At the LAK on r2SCAN geometries level, an In atom (neighbours O at 2.13, 2.17, 2.19, 2.29, 2.35 and 2.44 Å; nearest metal Zn at 3.07 Å; 3.6 Å from the defect) at an O vacancy holding one H (charge 0; as H on metal; the missing O was bonded to 1 In, 1 Ga and 2 Zn; nearest metals Zn at 1.8 Å, Ga at 1.9 Å, Zn at 2.1 Å, In at 2.6 Å and Zn at 3.3 Å) in amorphous In-Ga-Zn oxide (In:Ga:Zn = 4:2:3) (remark: not checked against measurements; a learned potential made the glass; it may ionize in a larger cell; the isotropic part lacks core polarization; this form is never the stable one in HSE06) shows an isotropic hyperfine constant A_iso of ¹¹⁵In of 157 MHz, a ¹¹⁵In hyperfine coupling tensor principal component (smallest in magnitude) of 154 MHz, a principal hyperfine parameter Aii of ¹¹⁵In (second largest in magnitude) of 155 MHz and a principal ¹¹⁵In hyperfine coupling constant of greatest magnitude of 162 MHz.
At the LAK on r2SCAN geometries level, an In atom (neighbours O at 2.03, 2.03, 2.13, 2.27 and 2.35 Å; nearest metal Zn at 3.08 Å; 3.29 Å from the defect) at an O vacancy holding one H (charge 0; as H on metal; the missing O was bonded to 2 In and 1 Ga; nearest metals Ga at 2.0 Å, In at 2.3 Å, In at 2.9 Å, Ga at 3.0 Å and In at 3.5 Å) in amorphous InGaZnO4 with a low mass density of 5.24 g cm⁻³ (remark: not checked against measurements; a learned potential made the glass; it may ionize in a larger cell; the isotropic part lacks core polarization; this form is never the stable one in HSE06) shows an isotropic hyperfine constant A_iso of ¹¹⁵In of 307 MHz, a ¹¹⁵In hyperfine coupling tensor principal component (smallest in magnitude) of 301 MHz, a principal hyperfine parameter Aii of ¹¹⁵In (second largest in magnitude) of 302 MHz and a principal ¹¹⁵In hyperfine coupling constant of greatest magnitude of 317 MHz.
According to LAK on r2SCAN geometries, an In atom (neighbours O at 2.12, 2.15, 2.16, 2.20, 2.22 and 2.26 Å; nearest metal Ga at 3.09 Å; 4.85 Å from the defect) at an O vacancy holding one H (charge 0; as H on metal; the missing O was bonded to 1 In and 2 Ga; nearest metals Ga at 1.9 Å, In at 2.2 Å, Ga at 2.3 Å, Ga at 3.1 Å and Ga at 3.5 Å) in a-InGaO (In:Ga = 1:5) (remark: not checked against measurements; a learned potential made the glass; the isotropic part lacks core polarization; this form is never the stable one in HSE06) has an isotropic hyperfine constant A_iso of ¹¹⁵In of 80.9 MHz, a ¹¹⁵In hyperfine coupling tensor principal component (smallest in magnitude) of 78.2 MHz, a principal hyperfine parameter Aii of ¹¹⁵In (second largest in magnitude) of 78.5 MHz and a principal ¹¹⁵In hyperfine coupling constant of greatest magnitude of 85.9 MHz.